* Pt3Mg2Cu (P-3m1): r²SCAN D_calc 12.76 g/cm3, mean distance to the closest neighbouring atom 2.665 Å, lattice parameter a 2.882 Å, cell parameter along the c axis 12.61 Å, average nearest-neighbor distance at the 12-coordinate Mg site 2.794 Å
* Mo7Al (Cmmm): PET-OMat-S (machine-learned potential) volume per atom 16 A^3/atom
* Au2AgZn (P4/mmm): HSE06 (remark: without LO-TO splitting) highest Γ-point phonon frequency 167 cm-1
* RbCaH3 (Pm-3m): MS-PBEl computed smallest direct gap 4.000 eV
* Ti3IrAgIn3 (P-6): PET-MAD-S 1.6 (machine-learned potential) polycrystalline shear modulus in the Voigt-Reuss-Hill approximation 52.00 GPa, aggregate Young's modulus Y (VRH) 135.8 GPa, stiffness matrix element C11 182.5 GPa, stiffness matrix element C12 72.09 GPa, stiffness matrix element C13 97.57 GPa, stiffness matrix element C33 152.1 GPa
* CsKZrF6 (P312), -4.5% (10-10) biaxial strain, out-of-plane dimension fixed: LDA strain energy per atom 13.15 meV atom⁻¹, avg. in-plane stress (+ = tension) -2.376 GPa
* Mg2GeO4 (Fd-3m), +3.6% uniaxial strain along [001]: mBJ computed smallest direct gap 5.229 eV; vs lab value: Mg2GeO4 (spinel, Fd-3m): optical gap = 5.1 eV (film, spectroscopic ellipsometry)
* PdPtNi2GeSi (P4mm): PBEsol min. optical phonon freq. at Γ (imag. as negative) 95.00 cm-1